formula  symmetry  functional  formation energy per atom [eV per atom]
Sr2N  R-3m, #166  PET-MAD-S 1.6 (machine-learned potential)  -0.70